r²SCAN predicts that Sr8Ca7CrO16 [P-1] has a bulk modulus of 99 GPa. r²SCAN+rVV10 gives hexagonal Ge4TeSe3 [No. 186] an energy of formation of -0.2 eV/atom.